Calculated properties

* La5Ge3 (space group P63/mcm): HSEsol spin moment of La 0.13 μB
* La₅Si₃ (space group I4/mcm): vdW-DF3-opt2 spin moment of La 0.00 μB